Relaxed structures from a DFT study of Sr on Al's site in GaAlSb2 (P-4m2)

They can include metastable forms and reference structures, such as a clean host or a free molecule. Learned potentials proposed many of the starting structures, and made any amorphous part.

A periodic cell (Al11Ga12Sb24Sr, charge -1), relaxed in r2SCAN+rVV10 with forces of up to 0.15 eV/Å left:
48
Lattice="-4.3383 -8.6766 -6.1288 4.3383 -8.6766 6.1288 -8.6766 4.3383 6.1288" pbc="T T T"
Al -6.489 -6.582 -3.188
Sr -2.082 -5.626 -2.66
Sb -2.167 -12.918 -1.55
Sb -6.491 -8.698 -1.559
Sb -6.482 -4.427 -1.62
Sb -2.122 -8.579 -1.487
Sb -2.161 -3.217 -0.707
Ga -8.637 -4.454 -0.1
Ga -0.027 -13.149 -0.014
Ga -4.302 -8.778 -0.03
Ga -0.01 -8.8 0.042
Ga -4.422 -4.372 0.06
Sb -8.672 -2.313 1.39
Sb 0.029 -15.296 1.48
Sb 0.018 -10.973 1.532
Sb -4.351 -10.92 1.512
Sb -8.668 -6.573 1.479
Sb -4.332 -6.595 1.494
Sb 0.025 -6.564 1.502
Sb -4.428 -2.178 1.602
Sb 0.106 -2.144 1.63
Al -6.524 -10.893 3.038
Al -2.166 -10.898 3.039
Al -6.509 -6.557 3.034
Al -2.153 -6.527 3.023
Al -2.169 -2.188 3.039
Al -10.747 -6.366 3.139
Al -6.62 -2.199 3.051
Sb -2.144 -8.705 4.531
Sb 2.177 -8.531 4.545
Sb -6.523 -13.074 4.554
Sb -6.521 -8.727 4.572
Sb -6.548 -4.39 4.581
Sb -2.176 -4.366 4.57
Sb -6.534 -0.024 4.571
Ga -4.3 -8.813 6.055
Ga 0.002 -8.739 6.1
Ga -4.36 -4.41 6.081
Ga -0.003 -4.388 6.098
Ga -4.332 -0.063 6.074
Ga -8.692 4.27 6.094
Ga -8.583 0.016 6.228
Sb -4.354 -6.61 7.578
Sb -0.026 -6.565 7.606
Sb -4.341 -2.228 7.6
Al -2.199 -6.545 9.139
Al -6.487 -6.386 9.158
Al -6.494 -2.03 9.158

A periodic cell (Al11Ga12Sb24Sr, charge +1), relaxed in r2SCAN+rVV10 with forces of up to 0.11 eV/Å left:
48
Lattice="-4.3383 -8.6766 -6.1288 4.3383 -8.6766 6.1288 -8.6766 4.3383 6.1288" pbc="T T T"
Al -6.478 -6.482 -3.159
Sr -2.051 -6.346 -1.903
Sb -6.515 -8.668 -1.613
Sb -6.548 -4.334 -1.561
Sb -2.135 -13.181 -1.491
Sb -2.195 -9.308 -1.392
Sb -2.177 -3.414 -1.141
Ga -4.402 -8.771 -0.033
Ga -8.694 -4.271 0.002
Ga -4.439 -4.206 0.024
Sb -8.604 -6.538 1.401
Sb -4.277 -6.512 1.41
Sb -0.041 -6.518 1.389
Sb -4.381 -10.896 1.54
Sb -0.018 -10.902 1.525
Sb -8.825 -2.167 1.571
Sb -4.394 -2.081 1.592
Sb 0.076 -2.087 1.585
Sb 0.169 -15.169 1.7
Al -10.725 -6.784 2.926
Al -6.475 -6.54 2.98
Al -2.151 -6.522 3.012
Al -6.618 -2.162 3.006
Al -2.149 -2.167 3.026
Al -6.558 -10.866 3.056
Al -2.188 -10.839 3.051
Sb -6.523 -4.363 4.514
Sb -2.148 -4.341 4.523
Sb -6.537 0.011 4.546
Sb -6.521 -13.021 4.596
Sb -6.5 -8.684 4.561
Sb -2.176 -8.674 4.566
Sb 2.194 -8.622 4.659
Ga -4.334 -4.34 6.011
Ga -4.338 -0.022 6.024
Ga -4.337 -8.762 6.1
Ga -0.034 -8.651 6.117
Ga -8.666 -4.464 6.081
Ga -0.016 -4.351 6.093
Ga -8.617 -12.907 6.198
Ga -8.62 -8.778 6.165
Ga -8.605 0.152 6.162
Sb -4.274 -6.505 7.518
Sb -0.017 -6.492 7.641
Sb -4.333 -2.19 7.558
Al -6.449 -6.341 8.96
Al -6.51 -2.211 9.06
Al -2.19 -6.485 9.166

A periodic cell (Al11Ga12Sb24Sr, charge +1, atomic moments summing to 1 μB), relaxed in r2SCAN+rVV10 with forces of up to 0.10 eV/Å left:
48
Lattice="-4.3383 -8.6766 -6.1288 4.3383 -8.6766 6.1288 -8.6766 4.3383 6.1288" pbc="T T T"
Ga -4.318 -8.645 -6.087
Al -6.409 -6.613 -3.206
Sb -6.489 -4.447 -1.69
Sb -2.157 -8.499 -1.556
Sb -2.175 -12.943 -1.511
Sb -6.544 -8.703 -1.55
Sb -2.29 -3.524 -0.849
Ga -8.672 -4.625 -0.233
Ga -4.332 -8.71 -0.073
Ga -0.082 -8.725 0.023
Ga -0.057 -13.101 0.059
Ga -4.573 -4.388 0.105
Ga 0.048 -4.259 0.16
Sb -8.222 -2.403 1.062
Sb -4.363 -10.863 1.485
Sb -8.711 -6.619 1.497
Sb -4.366 -6.59 1.528
Sb 0.003 -6.524 1.53
Sb 0.204 -15.22 1.598
Sb -0.019 -10.888 1.55
Sb -4.382 -2.152 1.579
Sb 0.077 -2.085 1.656
Al -6.528 -10.891 3.017
Al -2.21 -10.862 3.038
Al -6.545 -6.579 3.038
Al -2.178 -6.497 3.033
Al 2.131 -10.683 3.085
Al -6.532 -2.25 3.111
Al -2.168 -2.204 3.084
Al -10.772 -6.373 3.164
Sr -10.133 -1.276 3.193
Sb -6.571 -13.086 4.529
Sb -6.6 -8.747 4.583
Sb -2.175 -8.685 4.558
Sb -6.587 -4.439 4.614
Sb -2.206 -4.381 4.616
Sb -6.591 -0.035 4.592
Sb 2.177 -8.535 4.654
Ga -4.383 -8.744 6.013
Ga -0.037 -8.683 6.126
Ga -4.404 -4.437 6.1
Ga -0.018 -4.359 6.109
Ga -4.376 -0.11 6.1
Sb 0.011 -6.529 7.635
Sb -4.372 -2.269 7.625
Sb -4.389 -6.635 7.652
Al -2.183 -6.569 9.138
Al -6.509 -2.062 9.189

A periodic cell (Al11Ga12Sb24Sr, atomic moments summing to 0.5 μB), relaxed in r2SCAN+rVV10 with forces of up to 0.11 eV/Å left:
48
Lattice="-4.3383 -8.6766 -6.1288 4.3383 -8.6766 6.1288 -8.6766 4.3383 6.1288" pbc="T T T"
Al -6.477 -6.527 -3.179
Sr -2.045 -6.03 -2.25
Sb -6.501 -8.678 -1.585
Sb -6.531 -4.375 -1.594
Sb -2.157 -13.086 -1.534
Sb -2.16 -8.972 -1.445
Sb -2.171 -3.312 -0.856
Ga -4.356 -8.778 -0.021
Ga -8.679 -4.343 -0.047
Ga -4.464 -4.302 0.057
Sb -8.639 -6.541 1.442
Sb -0.008 -6.54 1.444
Sb -4.371 -10.912 1.531
Sb 0.005 -10.935 1.522
Sb -4.311 -6.56 1.463
Sb -8.744 -2.201 1.457
Sb 0.107 -15.215 1.576
Sb -4.409 -2.123 1.594
Sb 0.092 -2.097 1.615
Al -6.543 -10.879 3.048
Al -2.173 -10.865 3.033
Al -10.735 -6.613 3.05
Al -6.498 -6.545 3.011
Al -2.15 -6.517 3.013
Al -6.621 -2.175 3.024
Al -2.16 -2.175 3.037
Sb -2.149 -8.685 4.535
Sb -6.537 -4.37 4.544
Sb -2.172 -4.353 4.549
Sb -6.528 -13.05 4.57
Sb -6.511 -8.702 4.564
Sb 2.188 -8.608 4.573
Sb -6.529 0.001 4.556
Ga -8.663 -12.984 6.139
Ga -8.67 -8.781 6.125
Ga -4.307 -8.755 6.054
Ga -0.005 -8.692 6.096
Ga -8.67 -4.453 6.127
Ga -4.357 -4.364 6.052
Ga -0.011 -4.365 6.088
Ga -4.33 -0.026 6.052
Ga -8.561 0.089 6.221
Sb -4.318 -6.55 7.548
Sb -0.016 -6.528 7.615
Sb -4.335 -2.197 7.577
Al -2.191 -6.513 9.141
Al -6.47 -6.443 9.078
Al -6.502 -2.145 9.106

A periodic cell (Al11Ga12Sb24Sr, charge +1), relaxed in r2SCAN+rVV10 with forces of up to 0.13 eV/Å left:
48
Lattice="-4.3383 -8.6766 -6.1288 4.3383 -8.6766 6.1288 -8.6766 4.3383 6.1288" pbc="T T T"
Al -6.517 -6.485 -3.185
Sr -2.773 -6.227 -2.104
Sb -2.194 -13.136 -1.581
Sb -6.453 -8.645 -1.577
Sb -2.067 -9.116 -1.454
Sb -6.527 -4.348 -1.514
Sb -2.122 -3.446 -1.03
Ga -8.622 -8.685 -0.056
Ga -4.286 -8.779 -0.036
Ga -8.696 -4.24 0.094
Ga -4.425 -4.168 0.122
Sb -0.052 -15.223 1.38
Sb -0.049 -10.96 1.488
Sb -4.345 -10.895 1.539
Sb -0.018 -6.572 1.464
Sb -8.594 -6.532 1.459
Sb -4.256 -6.518 1.453
Sb 0.055 -2.095 1.587
Sb -8.952 -2.168 1.741
Sb -4.439 -2.052 1.673
Al -10.75 -6.684 2.957
Al -6.446 -6.533 3.016
Al -6.52 -10.862 3.06
Al -2.172 -10.858 3.072
Al -2.143 -6.545 3.063
Al -6.675 -2.158 3.088
Al -2.155 -2.148 3.055
Sb -2.141 -4.343 4.546
Sb -6.48 -13.026 4.6
Sb -6.48 -8.691 4.579
Sb -2.206 -8.707 4.619
Sb 2.133 -8.724 4.57
Sb -6.47 -4.368 4.568
Sb -6.501 0.009 4.619
Ga -8.704 -8.741 6.019
Ga -0.033 -8.673 6.125
Ga -8.608 -4.451 6.121
Ga -4.296 -4.352 6.067
Ga -0.002 -4.346 6.093
Ga -4.359 -8.805 6.185
Ga -8.576 0.056 6.223
Sb -4.285 -6.529 7.575
Sb -0.054 -6.497 7.63
Sb -4.306 -2.192 7.596
Al -6.501 -6.501 8.974
Al -6.494 -2.226 9.085
Al -2.188 -6.509 9.197
Ga -4.347 -4.368 12.18

A periodic cell (Al11Ga12Sb24Sr, charge +1), relaxed in r2SCAN+rVV10 with forces of up to 0.10 eV/Å left:
48
Lattice="-4.3383 -8.6766 -6.1288 4.3383 -8.6766 6.1288 -8.6766 4.3383 6.1288" pbc="T T T"
Al -6.389 -6.574 -3.193
Al -2.217 -10.954 -3.015
Sb -6.424 -4.429 -1.655
Sb -2.144 -4.578 -1.588
Sb -2.204 -13.129 -1.474
Sb -6.595 -8.666 -1.542
Sb -2.367 -9.226 -0.999
Ga -8.624 -4.312 -0.215
Ga -4.285 -4.326 -0.079
Ga -0.042 -17.326 0.029
Ga -0.081 -4.282 -0.017
Ga -0.053 -13.096 0.074
Ga -0.034 -8.711 0.132
Ga -4.619 -8.66 0.183
Sb -7.998 -1.969 0.879
Sb -0.01 -6.469 1.522
Sb -8.741 -6.374 1.515
Sb -4.244 -2.172 1.482
Sb 0.211 -15.247 1.579
Sb -4.436 -10.906 1.61
Sb 0.022 -10.93 1.599
Sb -4.392 -6.44 1.557
Sb -0.01 -2.166 1.554
Al -2.177 -6.463 3.018
Sr -9.955 -3.015 2.981
Al -6.403 -2.083 3.02
Al -2.2 -10.85 3.063
Al -6.612 -10.84 3.101
Al 2.142 -6.586 3.07
Al -6.579 -6.439 3.054
Al -2.143 -2.188 3.106
Al 2.177 -10.984 3.164
Sb -6.569 -13.027 4.582
Sb 2.157 -8.755 4.604
Sb -6.633 -8.623 4.56
Sb -2.172 -8.637 4.562
Sb -2.235 -4.352 4.624
Sb -6.628 -4.272 4.584
Sb -6.585 0.06 4.574
Ga -4.436 -8.378 5.971
Ga -0.008 -8.657 6.114
Ga -0.061 -4.34 6.136
Ga -4.425 -4.23 6.125
Ga -4.437 0.105 6.098
Sb 0.028 -6.513 7.64
Sb -4.399 -2.063 7.63
Sb -4.398 -6.39 7.663
Al -2.167 -6.476 9.132

A periodic cell (Al11Ga12Sb24Sr, atomic moments summing to 0.5 μB), relaxed in r2SCAN+rVV10 with forces of up to 0.15 eV/Å left:
48
Lattice="-4.3383 -8.6766 -6.1288 4.3383 -8.6766 6.1288 -8.6766 4.3383 6.1288" pbc="T T T"
Ga -4.314 -8.594 -6.038
Al -6.445 -6.536 -3.154
Sr -1.701 -5.998 -2.248
Sb -6.524 -4.381 -1.595
Sb -2.159 -13.069 -1.478
Sb -6.552 -8.668 -1.539
Sb -2.246 -8.891 -1.423
Sb -2.239 -3.335 -0.842
Ga -8.683 -4.408 -0.098
Ga -4.416 -8.771 0.035
Ga -0.058 -8.764 0.014
Ga 0.005 -13.116 0.073
Ga -4.503 -4.323 0.102
Ga 0.077 -4.19 0.133
Sb -8.683 -2.239 1.337
Sb -4.348 -6.559 1.517
Sb -8.692 -6.55 1.467
Sb -0.03 -6.5 1.464
Sb -4.394 -10.909 1.571
Sb -0.005 -10.893 1.553
Sb -4.411 -2.114 1.613
Sb 0.199 -15.182 1.697
Sb 0.076 -2.067 1.669
Al -6.547 -6.545 3.034
Al -2.167 -6.492 3.034
Al -6.635 -2.184 3.011
Al -6.573 -10.883 3.073
Al -2.185 -10.853 3.06
Al -10.758 -6.58 3.123
Al -2.18 -2.164 3.083
Sb -2.14 -8.662 4.544
Sb -6.566 -13.061 4.586
Sb -6.549 -8.702 4.586
Sb 2.198 -8.58 4.633
Sb -6.59 -4.363 4.56
Sb -2.192 -4.345 4.589
Sb -6.588 0.001 4.558
Ga -4.315 -8.741 6.026
Ga -0.01 -8.678 6.123
Ga -4.399 -4.364 6.067
Ga -0.026 -4.359 6.126
Ga -4.396 -0.042 6.082
Sb -4.346 -6.559 7.561
Sb -0.003 -6.522 7.65
Sb -4.373 -2.208 7.608
Al -2.208 -6.513 9.144
Al -6.481 -6.405 9.123
Al -6.531 -2.125 9.149

A periodic cell (Al11Ga12Sb24Sr, atomic moments summing to 0.5 μB), relaxed in r2SCAN+rVV10 with forces of up to 0.16 eV/Å left:
48
Lattice="-4.3383 -8.6766 -6.1288 4.3383 -8.6766 6.1288 -8.6766 4.3383 6.1288" pbc="T T T"
Al -6.529 -6.517 -3.18
Sr -2.529 -5.965 -2.318
Sb -2.211 -13.051 -1.571
Sb -6.49 -8.665 -1.578
Sb -6.547 -4.364 -1.558
Sb -2.101 -8.883 -1.475
Sb -2.144 -3.321 -0.842
Ga -0.053 -13.107 -0.071
Ga -4.313 -8.761 -0.046
Ga -8.705 -4.317 0.03
Ga -4.464 -4.248 0.099
Sb -0.057 -15.267 1.399
Sb -0.041 -10.975 1.519
Sb -4.382 -10.884 1.524
Sb -0.024 -6.575 1.482
Sb -8.647 -6.547 1.47
Sb -4.311 -6.543 1.462
Sb -8.855 -2.195 1.599
Sb -4.452 -2.086 1.627
Sb 0.062 -2.114 1.606
Al -6.494 -6.536 3.023
Al -2.173 -6.526 3.044
Al -2.182 -2.163 3.045
Al -6.552 -10.864 3.052
Al -2.203 -10.862 3.052
Al -10.765 -6.559 3.051
Al -6.663 -2.165 3.071
Sb 2.124 -8.632 4.534
Sb -6.519 -13.042 4.574
Sb -6.521 -8.696 4.575
Sb -2.208 -8.695 4.575
Sb -6.528 -4.37 4.569
Sb -2.184 -4.345 4.557
Sb -6.529 0.007 4.592
Ga -4.357 -8.786 6.128
Ga -0.04 -8.68 6.099
Ga -4.355 -4.367 6.074
Ga -0.028 -4.346 6.095
Ga -4.321 -0.02 6.063
Ga -8.654 -4.469 6.156
Ga -8.573 0.029 6.238
Sb -4.342 -6.548 7.575
Sb -0.061 -6.513 7.614
Sb -4.344 -2.191 7.59
Al -6.518 -6.465 9.073
Al -6.517 -2.136 9.112
Al -2.215 -6.516 9.164
Ga -4.38 -4.398 12.179

A periodic cell (Al11Ga12Sb24Sr, charge -1), relaxed in r2SCAN+rVV10 with forces of up to 0.12 eV/Å left:
48
Lattice="-4.3383 -8.6766 -6.1288 4.3383 -8.6766 6.1288 -8.6766 4.3383 6.1288" pbc="T T T"
Al -6.456 -6.583 -3.193
Sr -1.943 -5.544 -2.74
Sb -6.477 -8.691 -1.556
Sb -6.446 -4.425 -1.642
Sb -2.134 -12.889 -1.541
Sb -2.105 -8.508 -1.515
Sb -2.147 -3.207 -0.703
Ga -8.599 -4.497 -0.14
Ga 0.001 -13.139 0.007
Ga -0.003 -8.777 0.029
Ga -4.277 -8.747 -0.042
Ga -4.399 -4.373 0.051
Sb -8.615 -2.36 1.347
Sb 0.087 -15.28 1.516
Sb -4.328 -10.899 1.497
Sb 0.037 -10.944 1.533
Sb -8.652 -6.588 1.475
Sb -4.313 -6.582 1.5
Sb 0.052 -6.551 1.508
Sb -4.402 -2.17 1.598
Sb 0.13 -2.134 1.637
Al -6.497 -10.89 3.033
Al -2.151 -10.881 3.036
Al -6.493 -6.561 3.033
Al -2.13 -6.513 3.023
Al -6.592 -2.205 3.041
Al -2.149 -2.179 3.042
Al -10.722 -6.33 3.146
Sb -6.501 -13.074 4.55
Sb -2.121 -8.691 4.533
Sb -6.504 -8.73 4.574
Sb 2.209 -8.503 4.569
Sb -6.535 -4.391 4.575
Sb -2.16 -4.358 4.576
Sb -6.52 -0.029 4.567
Ga -4.281 -8.83 6.051
Ga 0.025 -8.72 6.108
Ga -4.353 -4.421 6.079
Ga 0.019 -4.378 6.095
Ga -4.318 -0.086 6.078
Ga -8.652 4.292 6.117
Ga -8.564 0.028 6.234
Sb -4.342 -6.625 7.584
Sb -0.002 -6.549 7.614
Sb -4.323 -2.245 7.608
Al -2.182 -6.546 9.139
Al -6.471 -6.346 9.171
Al -6.47 -2.009 9.169

A periodic cell (Al11Ga12Sb24Sr, charge -1), relaxed in r2SCAN+rVV10 with forces of up to 0.16 eV/Å left:
48
Lattice="-4.3383 -8.6766 -6.1288 4.3383 -8.6766 6.1288 -8.6766 4.3383 6.1288" pbc="T T T"
Al -6.519 -6.591 -3.161
Sr -2.282 -5.605 -2.711
Sb -2.192 -12.911 -1.562
Sb -6.501 -4.428 -1.585
Sb -6.484 -8.707 -1.534
Sb -2.122 -8.551 -1.492
Sb -2.155 -3.241 -0.716
Ga -0.053 -0.135 -0.072
Ga -0.064 -13.178 -0.026
Ga -4.287 -8.773 -0.013
Ga -0.017 -8.81 0.044
Ga -8.657 -4.435 -0.042
Ga -4.426 -4.369 0.085
Sb -0.063 -15.358 1.419
Sb -0.008 -11.003 1.524
Sb -4.353 -10.92 1.529
Sb -8.668 -6.575 1.513
Sb -4.334 -6.594 1.517
Sb 0.007 -6.591 1.52
Sb -8.708 -2.301 1.479
Sb -4.429 -2.182 1.619
Sb 0.093 -2.177 1.624
Al -6.525 -10.901 3.058
Al -2.173 -10.905 3.061
Al -6.508 -6.569 3.065
Al -2.163 -6.538 3.055
Al -10.77 -6.348 3.141
Al -6.614 -2.2 3.082
Al -2.167 -2.193 3.056
Sb 2.142 -8.552 4.527
Sb -6.522 -13.083 4.575
Sb -6.531 -8.743 4.6
Sb -2.165 -8.718 4.567
Sb -6.544 -4.397 4.602
Sb -2.177 -4.369 4.591
Sb -6.523 -0.031 4.604
Ga -4.32 -8.828 6.104
Ga -0.007 -8.742 6.119
Ga -4.36 -4.41 6.1
Ga -0.003 -4.391 6.117
Ga -4.324 -0.064 6.107
Ga -8.6 -0.035 6.218
Sb -4.364 -6.606 7.598
Sb -0.047 -6.568 7.625
Sb -4.343 -2.233 7.624
Al -6.515 -6.403 9.149
Al -2.212 -6.557 9.164
Al -6.508 -2.034 9.161

A periodic cell (Al23Ga24Sb48Sr, atomic moments summing to 0.5 μB), relaxed in r2SCAN+rVV10:
96
Lattice="8.6766 0 -12.2576 4.3383 13.0149 -6.1288 8.6766 4.3383 12.2576" pbc="T T T"
Al 10.842 6.492 -15.309
Al 10.865 10.837 -15.315
Sb 10.846 8.674 -13.772
Sb 10.846 13.024 -13.796
Sb 15.179 12.637 -13.654
Ga 8.677 8.679 -12.255
Ga 8.683 0.029 -12.234
Ga 8.68 4.289 -12.225
Ga 13.001 8.693 -12.231
Ga 12.991 12.941 -12.248
Sb 13.056 6.479 -10.779
Sb 17.336 15.165 -10.757
Sb 8.738 2.163 -10.693
Sb 8.671 6.504 -10.748
Sb 12.987 10.828 -10.659
Sb 8.669 10.859 -10.73
Al 10.875 6.648 -9.306
Al 6.521 6.517 -9.183
Al 15.189 10.843 -9.166
Al 6.503 10.857 -9.185
Al 10.814 10.931 -9.162
Sr 10.881 2.55 -8.366
Sb 6.5 4.325 -7.675
Sb 6.508 8.684 -7.647
Sb 10.86 8.749 -7.644
Sb 15.188 8.672 -7.63
Sb 6.51 13.02 -7.64
Sb 15.196 13.021 -7.641
Sb 10.859 13.073 -7.626
Sb 10.855 5.31 -7.043
Ga 4.348 0.002 -6.135
Ga 4.351 4.331 -6.114
Ga 8.678 8.677 -6.125
Ga 13.026 8.691 -6.101
Ga 13.031 13.036 -6.117
Ga 17.363 13.017 -6.117
Ga 8.684 13.069 -6.119
Ga 8.565 4.425 -6.023
Ga 13.136 4.414 -6.016
Sb 4.358 2.166 -4.6
Sb 8.712 2.154 -4.64
Sb 4.324 6.515 -4.602
Sb 4.342 10.848 -4.616
Sb 8.707 10.86 -4.637
Sb 13.015 10.872 -4.592
Sb 17.353 10.853 -4.594
Sb 13.057 15.199 -4.585
Sb 17.377 15.191 -4.598
Sb 8.601 6.586 -4.487
Sb 13.097 6.584 -4.484
Al 2.188 2.166 -3.056
Al 6.537 2.175 -3.088
Al 10.852 2.174 -3.056
Al 6.527 10.697 -3.133
Al 10.843 10.843 -3.055
Al 15.185 10.862 -3.057
Al 15.218 15.194 -3.053
Al 6.435 6.504 -2.985
Al 10.848 6.518 -3.043
Al 15.263 6.548 -2.969
Sb 2.172 4.331 -1.508
Sb 6.533 4.316 -1.525
Sb 10.856 4.344 -1.517
Sb 15.197 4.329 -1.513
Sb 6.494 8.648 -1.468
Sb 10.846 8.687 -1.502
Sb 15.199 8.729 -1.48
Sb 10.843 13.026 -1.533
Sb 15.181 13.031 -1.513
Ga 4.368 4.262 -0.016
Ga 8.688 4.337 0.009
Ga 13.028 4.341 0.004
Ga 8.68 8.677 0.025
Ga 13.016 8.678 0.018
Ga 8.689 12.932 0.017
Ga 13.005 13.014 0
Sb 8.668 6.507 1.542
Sb 12.987 6.511 1.533
Sb 13.026 10.855 1.537
Sb 13.013 15.185 1.526
Sb 4.299 2.171 1.553
Sb 8.708 10.818 1.593
Al 6.501 2.155 2.993
Al 15.204 6.495 2.992
Al 6.5 6.507 3.079
Al 10.833 6.505 3.077
Al 10.883 10.828 3.105
Al 10.841 15.186 3.052
Sb 6.52 4.317 4.588
Sb 10.845 4.345 4.621
Sb 10.856 8.665 4.634
Sb 10.843 13.02 4.604
Ga 8.674 4.338 6.138
Ga 8.683 8.674 6.149
Ga 13.01 13.018 6.126
Sb 8.692 6.509 7.668

A periodic cell (Al23Ga24Sb48Sr, charge -1), relaxed in r2SCAN+rVV10:
96
Lattice="8.6766 0 -12.2576 4.3383 13.0149 -6.1288 8.6766 4.3383 12.2576" pbc="T T T"
Al 10.865 10.863 -15.315
Sb 10.849 8.686 -13.776
Sb 10.868 13.036 -13.783
Sb 15.197 13.061 -13.81
Ga 13.071 12.964 -12.284
Ga 8.665 4.31 -12.237
Ga 8.687 8.681 -12.244
Ga 12.994 8.686 -12.213
Sb 8.635 2.131 -10.778
Sb 8.689 6.503 -10.721
Sb 13.01 6.471 -10.747
Sb 8.679 10.869 -10.737
Sb 13.002 10.852 -10.701
Sb 17.349 15.153 -10.744
Al 6.517 6.526 -9.183
Al 10.858 6.685 -9.197
Al 6.509 10.857 -9.194
Al 15.185 10.852 -9.179
Al 10.843 10.988 -9.194
Sr 10.853 3.003 -8.755
Sb 6.498 4.327 -7.682
Sb 10.847 8.853 -7.656
Sb 6.517 13.02 -7.653
Sb 15.192 13.035 -7.654
Sb 10.865 13.116 -7.66
Sb 6.517 8.692 -7.64
Sb 15.172 8.688 -7.632
Sb 10.85 5.457 -6.853
Ga 4.36 0.017 -6.138
Ga 4.35 4.342 -6.122
Ga 4.349 8.691 -6.11
Ga 8.687 8.686 -6.108
Ga 13.005 8.692 -6.097
Ga 8.705 13.016 -6.147
Ga 17.359 13.04 -6.125
Ga 13.025 13.054 -6.13
Ga 8.585 4.37 -6.047
Ga 13.115 4.373 -6.036
Sb 8.687 2.139 -4.625
Sb 4.36 2.18 -4.599
Sb 4.322 6.517 -4.596
Sb 4.358 10.857 -4.593
Sb 8.671 10.862 -4.601
Sb 13.006 10.885 -4.606
Sb 17.344 10.869 -4.6
Sb 13.076 15.211 -4.599
Sb 17.38 15.212 -4.607
Sb 8.578 6.562 -4.512
Sb 13.122 6.561 -4.496
Al 2.189 2.179 -3.06
Al 6.534 2.248 -3.075
Al 10.845 2.193 -3.069
Al 10.845 6.531 -3.082
Al 19.51 10.844 -3.052
Al 10.838 10.873 -3.059
Al 15.169 10.903 -3.071
Al 10.868 15.172 -3.131
Al 15.227 15.223 -3.053
Al 6.438 6.617 -2.992
Al 15.268 6.591 -2.971
Al 6.516 10.897 -3.034
Sb 2.174 4.34 -1.508
Sb 15.186 4.35 -1.539
Sb 6.53 4.413 -1.545
Sb 10.847 4.364 -1.53
Sb 10.835 8.696 -1.522
Sb 6.48 8.752 -1.464
Sb 15.192 8.776 -1.49
Sb 10.828 13.038 -1.519
Sb 15.191 13.054 -1.51
Ga 4.385 4.272 -0.018
Ga 8.682 4.36 0.001
Ga 13.02 4.365 -0.012
Ga 8.674 8.694 0.022
Ga 13.004 8.705 0.007
Ga 8.632 12.965 -0.007
Ga 13.001 13.034 -0.008
Sb 4.38 2.128 1.487
Sb 8.649 6.522 1.535
Sb 12.964 6.527 1.52
Sb 13.021 10.872 1.533
Sb 13.012 15.197 1.525
Sb 8.7 10.842 1.568
Al 15.166 6.5 2.996
Al 6.482 6.52 3.079
Al 10.813 6.539 3.071
Al 10.866 10.868 3.095
Al 10.833 15.199 3.054
Sb 6.52 4.322 4.58
Sb 10.855 4.376 4.615
Sb 10.848 8.698 4.628
Sb 10.86 13.045 4.622
Ga 8.677 4.35 6.128
Ga 8.671 8.692 6.142
Ga 13.004 17.344 6.111
Sb 8.696 6.521 7.661

A periodic cell (Al23Ga24Sb48Sr, charge -1), relaxed in r2SCAN+rVV10:
96
Lattice="8.6766 0 -12.2576 4.3383 13.0149 -6.1288 8.6766 4.3383 12.2576" pbc="T T T"
Al 10.86 10.858 -15.329
Sb 10.849 8.681 -13.793
Sb 10.863 13.031 -13.794
Sb 15.193 13.095 -13.822
Ga 8.689 8.674 -12.261
Ga 13.072 12.965 -12.303
Ga 12.986 8.692 -12.22
Sb 8.588 2.099 -10.83
Sb 13.002 6.476 -10.757
Sb 17.343 15.148 -10.753
Sb 8.687 6.493 -10.736
Sb 8.674 10.865 -10.748
Sb 13.005 10.863 -10.712
Al 6.517 6.517 -9.192
Al 10.854 6.689 -9.2
Al 15.183 10.845 -9.184
Al 10.838 10.998 -9.207
Sr 10.751 3.033 -8.813
Sb 6.505 4.314 -7.697
Sb 10.84 8.864 -7.662
Sb 6.513 13.013 -7.661
Sb 15.19 13.03 -7.661
Sb 10.854 13.129 -7.659
Sb 6.512 8.688 -7.649
Sb 15.161 8.685 -7.636
Sb 10.865 5.449 -6.855
Ga 4.355 0.009 -6.148
Ga 4.352 4.332 -6.14
Ga 4.345 8.685 -6.117
Ga 8.68 8.694 -6.113
Ga 12.995 8.694 -6.1
Ga 8.696 13.034 -6.144
Ga 17.356 13.04 -6.134
Ga 13.02 13.055 -6.144
Ga 8.588 4.377 -6.049
Ga 13.126 4.366 -6.041
Sb 8.685 2.142 -4.636
Sb 4.353 2.178 -4.61
Sb 4.323 6.513 -4.607
Sb 4.356 10.858 -4.604
Sb 8.669 10.871 -4.61
Sb 12.996 10.891 -4.617
Sb 17.344 10.871 -4.609
Sb 13.058 15.212 -4.605
Sb 17.373 15.217 -4.615
Sb 8.574 6.572 -4.514
Sb 13.114 6.565 -4.502
Al 2.182 2.171 -3.068
Al 6.527 2.247 -3.086
Al 10.842 2.185 -3.077
Al 10.842 6.527 -3.087
Al 19.511 10.831 -3.063
Al 10.833 10.865 -3.065
Al 15.164 10.905 -3.088
Al 10.858 15.169 -3.131
Al 15.216 15.218 -3.066
Al 6.434 6.621 -2.987
Al 15.26 6.584 -2.984
Al 6.511 10.92 -3.041
Sb 15.163 4.338 -1.567
Sb 2.166 4.332 -1.51
Sb 6.522 4.407 -1.546
Sb 10.836 4.36 -1.541
Sb 10.828 8.693 -1.528
Sb 6.469 8.777 -1.468
Sb 15.176 8.777 -1.512
Sb 10.824 13.034 -1.524
Sb 15.185 13.054 -1.516
Ga 4.379 4.262 -0.019
Ga 8.673 4.354 -0.008
Ga 13.009 4.364 -0.025
Ga 17.32 8.633 -0.003
Ga 8.664 8.696 0.014
Ga 12.997 8.7 -0.005
Ga 8.623 12.964 -0.024
Ga 12.996 13.032 -0.015
Sb 4.357 2.139 1.508
Sb 8.637 6.525 1.526
Sb 12.95 6.528 1.511
Sb 13.019 10.873 1.525
Sb 13.011 15.201 1.514
Sb 8.691 10.849 1.558
Al 15.152 6.483 2.978
Al 10.827 15.183 3.032
Al 6.472 6.519 3.07
Al 10.8 6.532 3.058
Al 10.861 10.865 3.083
Al 15.185 15.188 3.052
Sb 6.522 4.324 4.573
Sb 10.849 4.372 4.606
Sb 10.845 8.695 4.614
Sb 10.855 13.043 4.612
Ga 8.672 4.354 6.117
Ga 8.668 8.691 6.128
Ga 12.983 17.315 6.067
Sb 8.691 6.528 7.652
